Q: What does r2SCAN give for an O vacancy with added H near the interface of amorphous HfO2 on amorphous Al2O3 (0.1 Å into the amorphous Al2O3 from interface 1) (remark: one site in one model; shallow levels aren't counted; the passivant doesn't stay bonded at the defect; its depth differs with its charge)?
A: The stable charge state at the a-HfO2 VBM is 3 e and the charge state of lowest formation energy at the conduction band minimum of amorphous HfO2 is 1 e.

Q: What does HISS give for H_i near the a-HfO2/a-SiO2 interface (4.0 Å deep in the amorphous SiO2 measured from interface #2, number of bonds: 1 to O for charge +1 e, 1 to Si for charge -1 e) (remark: one site in one model; shallow levels aren't counted; includes a wider rearrangement of the stack; its depth differs with its charge)?
A: The stable charge state at the a-HfO2 VBM is 1 e and the charge state of lowest formation energy at the conduction band minimum of amorphous HfO2 is -1 e.